First-principles data

monoclinic HfO2 (P21/c), interstitial Ru, net spin 0 μB at charge 0 and 1 μB at charge -1, in a metastable form at charge 0
functional: DFT (r2SCAN)
remark: a lower electronic state was found; one charge is never the lowest (negative U); the host also self-traps holes; such values missed their lab check
emission width at 0 K (hole capture at charge -1): 0.47 eV

diamond cubic Si (Fd-3m), Se on Si's site next to interstitial H, net spin 0 μB at charge +1 and 1 μB at charge 0
functional: hybrid DFT (HSE06)
remark: depends on the cell's size; such values missed their lab check
emission width at 0 K (hole capture at charge 0): 0.07 eV

α-Al2O3 (R-3c), Br on O's site, net spin 2 μB at charge +3 and 1 μB at charge +2
functional: HISS
remark: one charge is never the lowest (negative U); the spin is unsure; such values missed their lab check
emission width at 0 K (electron capture at charge +3): 0.75 eV

4H-SiC, interstitial C, net spin 2 μB at charge 0 and 1 μB at charge -1, in a metastable form at charge -1
functional: DFT (r2SCAN)
remark: the spin is unsure; such values missed their lab check
emission width at 0 K (hole capture at charge -1): 0.40 eV

β-Si3N4 (P63/m), Ag on Si's site, net spin 1 μB at charge -2 and 0 μB at charge -3
functional: DD-r²SCAN
remark: such values missed their lab check
emission width at 0 K (electron capture at charge -2): 0.50 eV
emission width at 0 K (hole capture at charge -3): 0.50 eV